Calculated properties

* cubic SnSTe (F-43m, cubic): HSE06 hybrid DFT calculated electronic band gap 0.00 eV
* Li2Ag3In3 (Cm), +3% biaxial strain in the (001) plane: GGA-PBE (remark: doubtful) cell parameter a 9.106 Å, length of lattice vector b 4.627 Å, c-axis length 8.911 Å, distance from In to its farthest first-shell neighbor 3.321 Å